DFT results

| formula | space group | system | functional | remark | result |
|---|---|---|---|---|---|
| a-SiO₂ with 4.1 OH/nm² | - | reaction O-H* + (O)2Si(OEt)2* → (O)3Si(OEt)* + EtOH (later ligand exchange; following O-H* + Si(OEt)4 → O-Si(OEt)3* + EtOH and then O-H* + O-Si(OEt)3* → (O)2Si(OEt)2* + EtOH; the grafted Si is bonded to two O of the surface), surface supercell of 1.45 nm² | rev-vdW-DF2//r2SCAN+rVV10 | r2SCAN+rVV10 missed its lab check on barriers; may be largely strain; one patch of a glass that a learned potential made | energy barrier 1.72 eV; activation energy of the reverse reaction starting from the adsorbed products 0.93 eV |
| monoclinic HfO2 | P21/c | Re on Hf's site, net spin 3 μB at charge -2 and 2 μB at charge -3, in a metastable form at charge -3 | DD-r2SCAN | one charge is never the lowest (negative U); the spin is unsure | transition level ε(3-/2-) measured from the VBM 6.12 eV; transition level ε(3-/2-) measured down from the CBM 0.46 eV |
| an adlayer of TiCp on Si-terminated C54-TiSi2(111) | - | 1.82 nm² cell | RPBE//rev-vdW-DF2 | not checked against measurements; the surface itself rearranges; a forced packing, past saturation; the program warned about an electronic state | mean formation energy per adsorbate at 5.0 per nm², against Ti(s), CH₄(g) and H₂(g) 6.40 eV |
| bcc Mo(110)/fcc Cu(111) interface with 15.5 O atoms/nm² | - | lower crystal first, 11:14 ratio of surface cells, max. strain 1.7%, 4° between close-packed directions of adjacent crystals | r2SCAN + Landauer transport | this method missed its lab check on sharp joins of pure metals; an idealized interface | areal resistance 7.21 fΩ m²; electron reflection coefficient R (mean), bottom Mo side incidence 89.3 %; mean electron reflectivity seen from the upper Cu 88.9 %; ballistic Landauer conductance per unit area 0.1236 ×10¹⁵ S/m² |
| atomic F adsorbed on hydroxylated monoclinic ZrO2(-111), with 2.3 terminal OH, 2.3 bridging OH and 2.3 H2O per nm² | - | 0.75/nm² coverage | RPBE-D3//r2SCAN+rVV10 | not checked against measurements | adsorption energy (negative if bound) -2.52 eV; Ead referenced to 0.5 F₂ -1.54 eV |
| gas-phase dissociative ionization e⁻ + iPrCp → C5H4⁺ (SMILES [C]1C=CC=C1) + iPr + 2 e⁻ | - | parent molecule: isopropylcyclopentadienyl radical | r2SCAN-D4//ωB97X-D3(BJ) | not checked against measurements | minimum energy thermochemically required for the reaction at 0 K 12.41 eV |
| clean Mo(110) | - | reaction MoO2Cl2 → MoO2Cl* + Cl* at a full inhibitor layer of butylamine (bound by BuNH2 → C4H10N* + ½ H2; 5.9 per nm²), 1.54 nm² slab cell, gas phase at 10 Pa | transition-state theory on optB88-vdW//r2SCAN+rVV10 | not checked against measurements; from a constrained structure, not a true saddle; the adsorbed precursor is ionized, so this holds only at about one per cell; the inhibitors move aside, over an unknown barrier; the rate leaves out the wait in a deeper state, so may be far too fast; the top may be a constrained point on the way into the layer; with estimated vibrations | activation energy of the reaction from the adsorbed state, from the local Arrhenius slope at 400 °C 2.32 eV; log k (base 10, k in s⁻¹) for the surface reaction from the adsorbed state at 400 °C -5.2 |
| the reaction CH3N(C)CH2CNCH2* + O* → CH3N(C)CH2CNCH* + OH* on Ni(111) | - | - | harmonic transition-state theory on rev-vdW-DF2 | this method missed its lab check on barriers | log₁₀(k1/s⁻¹), forward step, per site with θ = 1 for each adsorbed reactant, T = 200 °C -0.3; log₁₀(k1/s⁻¹), forward step, per site with θ = 1 for each adsorbed reactant, T = 300 °C 2.1; log₁₀(k1/s⁻¹), forward step, per site with θ = 1 for each adsorbed reactant, T = 400 °C 3.8; log10(k_rev/s⁻¹) at 300 °C, per site at unit coverages 2.4 |